Simulation summary

CCSD(T)//PBE0-D3(BJ) run on gas-phase reaction Sc(NEtMe)3 + NH3 → Sc(NH2)(NEtMe)2 + HNEtMe (remark: not checked against measurements; the saddle lies below the separated products; the reactants first form a complex; the barrier from the reactants' complex may be much higher) finished: enthalpy of activation, ΔH‡, at T = 298 K for a single step, with separated reactants as the zero of enthalpy = -61.7 kJ/mol
PW6B95-D3(BJ)//ωB97X-D3(BJ) run on the gas-phase reaction C6H5NH2 + cyclo[NHSiH2NHSiH2] → C6H5NHSiH2NHSiH2NH2, second reactant: a molecular model of a silazane ring of two Si; surface modeled: silicon nitride (remark: not checked against measurements; a structure keeps a stray imaginary mode) finished: activation enthalpy ΔH‡ at 298 K for the singlet pathway from isolated reactants = 66.9 kJ/mol
ωB97M(2)//PBE0-D3(BJ) run on gas-phase reaction Nb(N(CH3)2)5 → NbH(N(CH3)2)4 + CH3NCH2 (remark: the same calculation in ωB97M-V missed its lab check on main-group barriers; the saddle lies below the separated products) finished: one-step enthalpy of activation, 298 K = 149.2 kJ/mol
r²SCAN-D4//PBE0-D3(BJ) run on gas-phase reaction Cu(hfac)2 + H2 → CuH(hfac) + Hhfac, hfac: hexafluoroacetylacetonato (remark: not checked against measurements; the saddle lies below the separated products; oxidative addition wasn't searched) finished: enthalpy of activation, ΔH‡, at T = 298 K for a single step, with separated reactants as the zero of enthalpy = 115.5 kJ/mol
ωB97M-V//ωB97X-D3(BJ) (ωB97X-V for some structures) run on gas-phase reaction Ru(cymene) + Si(NH2)4 → RuH(NHSi(NH2)3)(cymene), second reactant: a molecular model of an amino group; surface modeled: silicon nitride; cymene: p-cymene (remark: not checked against measurements; another of the model's groups binds in the highest saddle, which may lie too low) finished: enthalpic barrier at 298 K from infinitely separated reactants along the triplet reaction path = 4.1 kJ/mol
PW6B95-D3(BJ)//ωB97X-D3(BJ) run on the gas-phase protolysis TaBr5 + HCOOH → Ta(HCOO)Br4 + HBr (remark: the same calculation in ωB97M-V missed its lab check on activation energies) finished: activation enthalpy ΔH‡ at 298 K for the singlet pathway from isolated reactants = -2.0 kJ/mol
PBE0-D3(BJ) run on gas-phase reaction SnCl4 + HF → SnFCl3 + HCl (remark: not checked against measurements; the barrier from the reactants' complex may be much higher) finished: enthalpy of activation, ΔH‡, at T = 298 K for a single step, with separated reactants as the zero of enthalpy = 55.5 kJ/mol, single-step activation entropy from isolated reactants at T = 298 K, p = 1 bar = -128 J/(mol K)
PBE0-D3(BJ)//ωB97X-D3(BJ) run on gas-phase ligand exchange between Si(CH3)4 and SiH2Cl2 to form SiCl(CH3)3 and SiH2ClCH3 (remark: not checked against measurements) finished: activation enthalpy ΔH‡ at 298 K for the singlet pathway from isolated reactants = 211.3 kJ/mol
ωB97M(2)//PBE0-D3(BJ) run on gas-phase reaction P(NiPr2)3 → P(NHiPr)(NiPr2)2 + propene (remark: not checked against measurements) finished: Δ‡H at 298 K (one step) = 269.3 kJ/mol
ωB97M-V//PBE0-D3(BJ) run on the gas-phase reaction Ru(EtCp)Et(CO)2 → Ru(EtCp)H(CO)2 + C2H4 (remark: not checked against measurements) finished: Δ‡H at 298 K (one step) = 197.0 kJ/mol, Gibbs activation energy of the one-step reaction at 298 K and 1 bar = 196 kJ/mol, Gibbs activation energy of the one-step reaction at 500 K and 1 bar = 196 kJ/mol, Gibbs activation energy of the one-step reaction at 700 K and 1 bar = 195 kJ/mol
ωB97M(2)//PBE0-D3(BJ) run on the gas-phase reaction Ir(iPr-amd)(C2H4)2 + NH3 → Ir(NH2)(C2H4)2 + HiPr-amd, iPr-amd: N,N'-diisopropylacetamidinato (remark: not checked against measurements; the saddle lies below the separated products; the barrier from the reactants' complex may be much higher) finished: enthalpy of activation, ΔH‡, at T = 298 K for a single step, with separated reactants as the zero of enthalpy = 7.8 kJ/mol
PW6B95-D3(BJ)//ωB97X-D3(BJ) run on homogeneous gas-phase silylation step SiH3N(CH3)2 + SiH4 → Si2H6 + HN(CH3)2 (remark: not checked against measurements) finished: activation enthalpy ΔH‡ at 298 K for the singlet pathway from isolated reactants = 170.2 kJ/mol
PBE0-D3(BJ) run on gas-phase reaction AlCl2(StBu) → AlCl2(SH) + Me2C=CH2 (remark: not checked against measurements) finished: Δ‡H at 298 K (one step) = 190.4 kJ/mol, one-step entropy change on activation at 298 K and 1 bar = 27 J/(mol K)
ωB97M-V//PBE0-D3(BJ) run on gas-phase reaction GaH2(NMe2) → GaH3 + MeN=CH2 (remark: not checked against measurements) finished: Δ‡H at 298 K (one step) = 162.3 kJ/mol, Gibbs activation energy of the one-step reaction at 298 K and 1 bar = 161 kJ/mol, Gibbs activation energy of the one-step reaction at 500 K and 1 bar = 160 kJ/mol, Gibbs activation energy of the one-step reaction at 700 K and 1 bar = 160 kJ/mol
CCSD(T)//PBE0-D3(BJ) run on gas-phase reaction MoMe6 + NH3 → MoMe5(NH2) + CH4 (remark: not checked against measurements; the barrier from the reactants' complex may be much higher) finished: enthalpy of activation, ΔH‡, at T = 298 K for a single step, with separated reactants as the zero of enthalpy = 76.6 kJ/mol
ωB97M-V//ωB97X-D3(BJ) run on homogeneous gas-phase silylation step Pt(CH2CHCH2)2 + SiH4 → Pt(CH2CHCH2)(SiH3) + CH3CHCH2 (remark: not checked against measurements; the saddle lies below the separated products; part of the path wasn't followed, so the barrier may be higher) finished: activation enthalpy ΔH‡ at 298 K for the singlet pathway from isolated reactants = 40.6 kJ/mol
PW6B95-D3(BJ)//ωB97X-D3(BJ) run on the gas-phase reaction Al(CH3CH(CH3)O)(CH3)2 + Si(OOH)(OSiH3)3 → Al(OOSi(OSiH3)3)(CH3CH(CH3)O)(CH3) + CH4, second reactant: a molecular model of a hydroperoxide; surface modeled: silica (remark: not checked against measurements; another of the model's groups binds in the highest saddle, which may lie too low) finished: activation enthalpy ΔH‡ at 298 K for the singlet pathway from isolated reactants = -40.6 kJ/mol
PBE0-D3(BJ)//ωB97M-V run on gas-phase reaction PH2Br → PH + HBr (remark: not checked against measurements; the products need a change of spin) finished: Δ‡H at 298 K (one step) = 289.9 kJ/mol
PBE0-D3(BJ) run on gas-phase reaction Si(NEtMe)4 + NH3 → Si(NH2)(NEtMe)3 + HNEtMe (remark: not checked against measurements; the barrier from the reactants' complex may be much higher) finished: enthalpy of activation, ΔH‡, at T = 298 K for a single step, with separated reactants as the zero of enthalpy = 157.9 kJ/mol, single-step activation entropy from isolated reactants at T = 298 K, p = 1 bar = -179 J/(mol K)
CCSD(T)//PBE0-D3(BJ) run on the gas-phase reaction AlCl2(NMe2) → AlHCl2 + MeN=CH2 (remark: not checked against measurements; the saddle lies below the separated products) finished: Δ‡H at 298 K (one step) = 167.4 kJ/mol
CCSD(T)//PBE0-D3(BJ) run on the gas-phase reaction SiMe3(NMe2) + HF → SiMe3F + HNMe2 (remark: not checked against measurements; the barrier from the reactants' complex may be much higher) finished: enthalpy of activation, ΔH‡, at T = 298 K for a single step, with separated reactants as the zero of enthalpy = 17.1 kJ/mol
r²SCAN-D4//PBE0-D3(BJ) run on the gas-phase reaction Zr(MeCp)(OiPr)3 → Zr(MeCp)(OH)(OiPr)2 + propene (remark: not checked against measurements) finished: Δ‡H at 298 K (one step) = 240.4 kJ/mol
r²SCAN-D4//PBE0-D3(BJ) run on the gas-phase reaction Ge(hmds)2 + NH3 → Ge(NH2)(hmds) + SiMe3(NHSiMe3), hmds: bis(trimethylsilyl)amido (remark: not checked against measurements; the barrier from the reactants' complex may be much higher) finished: enthalpy of activation, ΔH‡, at T = 298 K for a single step, with separated reactants as the zero of enthalpy = 15.7 kJ/mol
optB88-vdW//PBE0-D3(BJ) run on gas-phase reaction PtO2 → Pt + O2 (remark: the same calculation in ωB97M-V missed its lab check on main-group barriers) finished: one-step enthalpy of activation, 298 K = 391.3 kJ/mol
PBE0-D3(BJ) run on the gas-phase reaction GaH2(NiPr2) → GaH2(NHiPr) + propene (remark: not checked against measurements) finished: Δ‡H at 298 K (one step) = 280.4 kJ/mol, one-step entropy change on activation at 298 K and 1 bar = 8 J/(mol K)
ωB97M(2)//PBE0-D3(BJ) run on gas-phase reaction Y(NEtMe)3 → YH(NEtMe)2 + MeN=CHMe (remark: not checked against measurements; the saddle lies below the separated products) finished: Δ‡H at 298 K (one step) = 86.8 kJ/mol
PBE0-D3(BJ) run on gas-phase reaction Ir(MeCp)(CO)2 + H2 → IrH(CO)2 + MeCpH (remark: not checked against measurements; the saddle lies below the separated products; oxidative addition wasn't searched) finished: enthalpy of activation, ΔH‡, at T = 298 K for a single step, with separated reactants as the zero of enthalpy = 142.8 kJ/mol, single-step activation entropy from isolated reactants at T = 298 K, p = 1 bar = -121 J/(mol K)
ωB97M-V//PBE0-D3(BJ) run on gas-phase reaction Al(C2H5)2(MeCp) → AlH(C2H5)(MeCp) + C2H4 (remark: this method missed its lab check on main-group barriers) finished: one-step enthalpy of activation, 298 K = 162.3 kJ/mol
ωB97M-V//PBE0-D3(BJ) run on gas-phase reaction Cd(NEtMe)2 → Cd(NHMe)(NEtMe) + C2H4 (remark: not checked against measurements; a lower saddle may have been missed) finished: Δ‡H at 298 K (one step) = 253.1 kJ/mol, Gibbs activation energy of the one-step reaction at 298 K and 1 bar = 253 kJ/mol, Gibbs activation energy of the one-step reaction at 500 K and 1 bar = 253 kJ/mol, Gibbs activation energy of the one-step reaction at 700 K and 1 bar = 253 kJ/mol
PBE0-D3(BJ) run on gas-phase reaction BH2(NiPr2) → BH2(NHiPr) + propene (remark: not checked against measurements) finished: Δ‡H at 298 K (one step) = 333.8 kJ/mol, one-step entropy change on activation at 298 K and 1 bar = 22 J/(mol K)
ωB97M(2)//ωB97M-V run on the gas-phase reaction AlCl3 + H2S → AlCl2(SH) + HCl (remark: not checked against measurements; the saddle lies below the separated products; the barrier from the reactants' complex may be much higher) finished: enthalpy of activation, ΔH‡, at T = 298 K for a single step, with separated reactants as the zero of enthalpy = 17.6 kJ/mol
PW6B95-D3(BJ)//ωB97X-D3(BJ) run on H + GeCl2 → HCl + GeCl (abstraction, gas phase) (remark: the same calculation in ωB97M-V missed its lab check on activation energies) finished: activation enthalpy at 298 K relative to the separated reactants on the doublet surface = -17.9 kJ/mol